{"formula": "F-passivated 2×1 Si(100) surface with each dimer atom capped by a single F", "case": "recoil ejection of SiF from the surface, kick 25° from the outward normal at a random open azimuth to the group SiF as a whole, which has 3 Si-Si bonds to the surface and whose Si lies 1.51 Å below the highest atom, 1.18 nm² cell at 0 K", "xc": "PBEsol on r2SCAN geometries", "remark": "the same calculation in r2SCAN missed its lab check on differences between elements' cohesive energies", "frozen-atom removal energy (to take neutral SiF far away with every atom frozen) [eV]": 6.13}